HSE03 predicts that AlN (under biaxial strain of -0.75% in the (0001) plane) has a computed band gap of 5.45 eV. Measurements on unstrained AlN (wurtzite, P63mc) find a band gap of 6.2 eV (298 K). HSE06@PBE gives tetragonal ordered Ga₀.₅Al₀.₅As in P-4m2, No. 115 (under biaxial strain of -3% in the (001) plane) a computed band gap of 1.78 eV.